Crystal	Symmetry	System	Method	Remark	CBM effective mass [m_0]
rhombohedral NbTaK2O6	R3m	1/1 superlattice	MS0	-	0.74
trigonal In2BiYO6	P-3m1	1/1 superlattice	DFT-PBEsol	-	0.45
orthorhombic PbSnSb2O4Cl2	Amm2	-	DFT-PBEsol	-	0.33
monoclinic GaAlCu2Te4	Pc	2/2 superlattice	DFT-PBEsol	-	0.07
tetragonal Ag2Mg2AsP	P4/nmm	2/2 superlattice	mTASK	-	0.06
tetragonal Sr4SbBiO	I4mm	-	vdW-DF-cx	-	0.21
trigonal silver aluminium sulfide	P3m1	-	DFT-PBEsol	doubtful	0.37
monoclinic AlInSc2N4	Pm	-	DFT (LDA)	-	0.26
rhombohedral ScCsO2	R-3m	-	DFT-r2SCAN	-	0.45
trigonal GaAlCu2O4	P-3m1	1/1 superlattice	DFT-PBEsol	-	0.55
hexagonal Ga2TeS	P6_3mc	-	GLLB-SC	-	0.21
SnSiO4	Cmmm	-	DFT-r2SCAN	-	0.30
orthorhombic Ga4Se4TeS	Pmm2	2/2 superlattice	DFT-PBEsol	doubtful	0.44
tetragonal ZnMgC	P4/nmm	1/1 superlattice	DFT (LDA)	-	0.34
monoclinic Ge4N4SO	Cm	-	DFT-r2SCAN	-	0.29
CsRbC2N2	Pm	1 + 1 superlattice	DFT-r2SCAN	-	0.73
Rb2SrCaP2	P-4m2	-	DFT-r2SCAN	-	0.29
Ru2P2SeS	P-1	4 + 4 superlattice	mTASK	-	1.14
orthorhombic GaLaSe2	Pmn2_1	-	TPSS	-	0.77
tetragonal Al2BeTe4	I-4	-	DFT-r2SCAN	doubtful	1.20
monoclinic Zn3Cd3Se2Te4	Pm	-	DFT-r2SCAN	-	0.11
rhombohedral Ac2H2ClFI2	R3m	1/1 superlattice	LMBJ	doubtful	2.53
KBiSTe	P21/m	-	DFT-PBEsol	-	0.18
monoclinic Cd2ScLaCs2S6	C2/m	1/1 superlattice	DFT (LDA)	-	1.00